Simulation summary

## Mg3TiPt12 in #123
r²SCAN results
g(EF): 0.76 per eV per atom

## V2MoCr8 in #12
r²SCAN results
g(EF): 0.49 per eV per atom

## Pd6GaBi in #123
r²SCAN results
g(EF): 0.27 per eV per atom

## La2Ni3PdGa4 in #115
r²SCAN results
g(EF): 0.75 per eV per atom

## NbVW2 in #71
r²SCAN results
g(EF): 0.79 per eV per atom

## Ti2TaZn3 in P4/mmm
r²SCAN results
g(EF): 0.46 per eV per atom

## CrAlB in #63
r²SCAN results
g(EF): 0.27 per eV per atom

## AuBiSb in #198
r2SCAN+rVV10 results
g(EF): 0.45 per eV per atom

## Mg6Pt5Ga in #71
r²SCAN results
g(EF): 0.28 per eV per atom

## LuAgSn in #189
r²SCAN results
g(EF): 0.13 per eV per atom

## TaV2Ge6 in #21
r²SCAN results
g(EF): 0.38 per eV per atom

## SrLa4Se5 in #12
r2SCAN+rVV10 results
g(EF): 0.50 per eV per atom